{"formula": "TiTc2Si", "sg": "Fm-3m", "xc": "r²SCAN", "net magnetization [μB per atom]": 0.00}
{"formula": "wurtzite AlN", "sg": "P63mc", "case": "temperature: 300, grain: 20", "xc": "r²SCAN+rVV10", "maximum directional lattice thermal conductivity at 300 K from the Boltzmann transport equation with r2SCAN [W/mK]": 359.40, "mean κ_lat at 300 K with no phonon–isotope scattering (r2SCAN phonon BTE) [W/mK]": 346.77, "relative weight of four-phonon processes in the scattering of heat-conducting phonons at 300 K (r2SCAN Boltzmann transport) [%]": 2.1, "phonon mean free path at which the normalized cumulative κL reaches 0.5 (BTE with r2SCAN, T = 300 K) [nm]": 279.9, "κL along a at 300 K (BTE, r2SCAN) [W/mK]": 359.40, "κL along b at 300 K (r2SCAN, phonon BTE) [W/mK]": 359.40, "experiment": "thermal conductivity 170 W/(m K) (packaging material)"}
{"formula": "Bi2Ti2O7", "sg": "Fd-3m", "xc": "HSE06", "calculated VBM–CBM gap [eV]": 3.92, "experiment": "band gap 2.9 eV (powder)"}
{"formula": "Ta2ReB2", "sg": "P4/mbm", "xc": "r²SCAN", "volume [Å^3/atom]": 11.9}